{"compound": "Cl at the asymmetric 52.2° grain boundary (3 -4 0)/(2 -11 10) (Σ75) in fcc Cu", "system": "lowest arrangement found, 4.17 solute atoms per nm²", "method": "RPBE", "remark": "not checked against measurements; the solute changed the boundary's structure", "segregation energy from its most stable site in bulk Cu, mean per solute atom (negative if bound) [eV]": -1.75}